DFT results

PBEsol predicts that orthorhombic AlScN2 [Pmc21] has a unit-cell parameter a of 3.408 Å, a length of lattice vector b of 6.120 Å, a crystallographic density Dx of 3.570 g/cc and an average nearest-neighbor distance of 1.940 Å. rev-vdW-DF2 gives N [P63/mmc] (+3% uniaxial strain along [11-20]) (remark: doubtful: two programs disagree under rev-vdW-DF2) a mean atomic volume of 22.2 Å³ per atom. BEEF-vdW predicts that tetragonal Al4NP2As [P-4m2] has a ΔHf of -0.59 eV atom⁻¹. optB88-vdW gives trigonal Ga2LaGe2 [P-3m1] a mean density of states in a window of roughly ±0.2 eV centred on EF of 0.373 states/eV per atom.